Ti4GaAlO2 (space group P-6m2) by r²SCAN -> shear modulus 101 GPa, Young's modulus 254 GPa, Poisson ratio 0.25, density 5.21 g/cm³, hydrostatic bulk modulus 169 GPa, universal anisotropy index 0.09
Ni5PdBr12 (space group C2/m) by r²SCAN+U+rVV10 -> site moments (Pd) -1.13 μB
YCuZn4 (space group Pmma) by r²SCAN -> absorption of a small sphere in water (400 to 700 nm) 14 μm²/μm³, absorption of a small sphere in water (700 to 1350 nm) 5.5 μm²/μm³
Y2PdPt3Ga4 (space group P-4m2) by r²SCAN -> reflectance (450 nm) 48 %, reflectance (550 nm) 52 %, reflectance (633 nm) 63 %, reflectance (650 nm) 64 %
LaNi2Cu (space group R-3m) by r²SCAN -> interband ε2 (0.5 eV) 58, interband ε2 (0.75 eV) 39, interband ε2 (1 eV) 36, interband ε2 (1.25 eV) 41, interband ε2 (1.5 eV) 35, interband ε2 (2 eV) 21
C6H14N4O8S2 (space group Cc) by r²SCAN+rVV10 shifted to the HSE06 gap -> refractive index at long wavelengths 1.70, electronic permittivity 2.91, refractive index at 589 nm 1.73, birefringence at long wavelengths 0.179, birefringence at 589 nm 0.205, Abbe number 31
SrSbAs (space group Cmm2) by r²SCAN+rVV10 -> interband ε2 (0.5 eV) 27, interband ε2 (0.75 eV) 25, interband ε2 (1 eV) 23, interband ε2 (1.25 eV) 33, interband ε2 (1.5 eV) 21, interband ε2 (2 eV) 11
Ti8IrSn2 (space group Immm) by r²SCAN -> mean Bader basin volume (Ti) 13.4 Å³, mean Bader basin volume (Ir) 29.8 Å³, mean Bader basin volume (Sn) 29.7 Å³
RbCuF5 (space group P4/mmm) by r²SCAN -> magnetic moment 0.00 μB/atom
Cs3Ce2US6 (space group C2/m) by r²SCAN+rVV10 -> calculated band gap 0.12 eV
LaNiCuGe2 (space group P4/nmm) by r²SCAN -> mean Bader basin volume (La) 20.8 Å³, mean Bader basin volume (Ni) 14.6 Å³, mean Bader basin volume (Cu) 14.8 Å³, mean Bader basin volume (Ge) 18.7 Å³
paracelsian-type SrGa2Si2O8 by r²SCAN -> mean Bader charge (Sr) 1.72 e, mean Bader charge (Ga) 1.99 e, mean Bader charge (Si) 3.32 e, mean Bader charge (O) -1.54 e
Zr2Co2Pd (space group P4/mbm) by r²SCAN (remark: With all its spins parallel, the crystal lies 1.7 meV per spin above this order in r2SCAN, which is far less than in the model. So its spins don't follow the model, and none of these values can be relied on) -> mean spins with what they induce (Co) 0.70 μB
RbK2AlP2 (space group Ibam) by r²SCAN+rVV10 shifted to the HSE06 gap -> refractive index at 589 nm (along a) 2.96, refractive index at 589 nm (along b) 2.83, refractive index at 589 nm (along c) 2.74
NpI2F (space group R3m) by r²SCAN+rVV10 -> calculated band gap 1.66 eV
Ba5Ga3Al2Sn (space group P-6m2) by r²SCAN (remark: metallic, and in good metals electrons carry most of the heat) -> bulk over shear modulus 1.48, longitudinal sound speed 3.40 km/s, transverse sound speed 2.03 km/s, mean sound speed 2.25 km/s, Debye temperature 209 K, minimum lattice thermal conductivity 0.41 W/(m K)